Simulation summary

r²SCAN+rVV10 with HSE06 band edges run on 1L-Mo₀.₂₅W₀.₇₅Te₂/1L-PtTeSe finished: ΔEc (top layer relative to the bottom layer) = 0.656 eV
r²SCAN+rVV10 run on 1L PbI₂ on a TaN(110) electrode (remark: the sheet didn't stay whole) finished: unrelaxed work of adhesion = 2.377 J/m2, interfacial spacing = 2.699 Å, contact work function = 4.295 eV, vacuum level change (sheet-covered minus bare surface) = 0.230 eV
DFT (r2SCAN) run on Se-doped PtSi(110)/Si(111) interface (Se on Si site), 1.3×10¹⁴ per cm² (remark: an idealized interface; this method failed its lab check) finished: E(Si site, 1st atomic layer of PtSi) − E(main interface site) = 0.00 eV, E_rel (Si site, PtSi interior, main interface site = 0) = 2.42 eV
DFT (r2SCAN) run on VNi₃/Ge(110) interface finished: interfacial energy = 0.52 J/m2
DFT (r2SCAN) run on Hf₂Si/Si(001) interface, with Ge segregation finished: interfacial energy = 1.16 J/m2
r²SCAN+rVV10 with HSE06 band edges run on I4₁md NbP(103)/Fm3̄m CaF₂(111) (remark: this method failed a lab check: a barrier's change between two metals on one substrate) finished: Schottky barrier height for electrons = 3.57 eV, Schottky barrier height for holes = 5.92 eV
r²SCAN+rVV10 run on I4₁/a SrWO₄(101) on top of P6₃/mmc CaIn₂P₂(0001) finished: interface separation energy = 0.53 J/m2, shortest distance across the interface = 2.27 Å, dipole potential step across the interface = -1.93 eV
r²SCAN+rVV10 with HSE06 band edges run on R3̄m Ba₃As₂O₈(011̄2) grown on Ia3̄ La₂O₃(110) finished: ΔEv (film relative to the substrate) = -1.30 eV, ΔEc (film relative to the substrate) = 0.05 eV